Simulation summary

crystal  space group  case  functional  remark  result
Ga2S2Te  Cc  -  DFT (r2SCAN)  -  wavenumber of the lowest-lying optical phonon at the Brillouin zone centre (negative if imaginary) 55.64 1/cm
dimercury difluoride  I4/mmm  at 2 GPa  rVV10  -  wavenumber of the lowest-lying optical phonon at the Brillouin zone centre (negative if imaginary) 44.28 1/cm
titanium digermanide  P6₂22  -  DFT (r2SCAN)  -  wavenumber of the lowest-lying optical phonon at the Brillouin zone centre (negative if imaginary) 106.9 1/cm
PbSe2  I4/mcm  at 1 GPa  DFT-PBEsol  -  wavenumber of the lowest-lying optical phonon at the Brillouin zone centre (negative if imaginary) -48.54 1/cm
Co₂WSi₃  P4̄m2  -  hybrid DFT (HSE06)  -  wavenumber of the lowest-lying optical phonon at the Brillouin zone centre (negative if imaginary) 192.4 1/cm
Cd₃HgS₂Se₂  R3m  -  DFT-PBEsol  -  wavenumber of the lowest-lying optical phonon at the Brillouin zone centre (negative if imaginary) 21.81 1/cm
SrSe₂  C2/c  -  DFT-PBEsol  -  wavenumber of the lowest-lying optical phonon at the Brillouin zone centre (negative if imaginary) 56.62 1/cm; directionally averaged lattice thermal conductivity κ_L at room temperature 1.605 W/m-K; isotropic average of the lattice thermal conductivity tensor at room temperature in the absence of isotopic disorder 1.615 W/m-K
Ba₂MgS₂Br₂  I4/mmm  +2% biaxial strain in the (100) plane, other dimensions held  DFT-PBEsol  -  wavenumber of the lowest-lying optical phonon at the Brillouin zone centre (negative if imaginary) 39.13 1/cm; average electronic part of the relative permittivity 4.360; n_∞ (orientational average) 2.088
Cu₄Sn  I4/m  -0.8% biaxial strain in the (001) plane  hybrid DFT (HSE06)  -  wavenumber of the lowest-lying optical phonon at the Brillouin zone centre (negative if imaginary) 96.69 1/cm
L12 TiPt₃  Pm3̄m  +2% uniaxial strain along [111], other dimensions held  DFT (r2SCAN)  -  wavenumber of the lowest-lying optical phonon at the Brillouin zone centre (negative if imaginary) 87.08 1/cm
Y₂Pt₂Au  Immm  -  PET-OMat-S (machine-learned potential)  -  wavenumber of the lowest-lying optical phonon at the Brillouin zone centre (negative if imaginary) 60.72 1/cm
KAgAlF₆  C2  -  SevenNet-l3i5 (machine-learned potential)  doubtful  wavenumber of the lowest-lying optical phonon at the Brillouin zone centre (negative if imaginary) 62.09 1/cm
Ba₂N₂F  C2/c  +1% biaxial strain in the (001) plane  PET-MAD-S 1.6 (machine-learned potential)  -  wavenumber of the lowest-lying optical phonon at the Brillouin zone centre (negative if imaginary) 70.25 1/cm
LiSn₂I₅  C2  +1% uniaxial strain along [100]  DFT-PBEsol  -  wavenumber of the lowest-lying optical phonon at the Brillouin zone centre (negative if imaginary) 26.48 1/cm; average electronic part of the relative permittivity 8.223; n_∞ (orientational average) 2.868
ZrCoNiSi2  I-4m2  +2% uniaxial strain along [001]  hybrid DFT (HSE06)  -  wavenumber of the lowest-lying optical phonon at the Brillouin zone centre (negative if imaginary) 165.4 1/cm
cesium hexabromotellurate(IV)  I4/mmm  -  DFT-PBEsol  -  wavenumber of the lowest-lying optical phonon at the Brillouin zone centre (negative if imaginary) 28.62 1/cm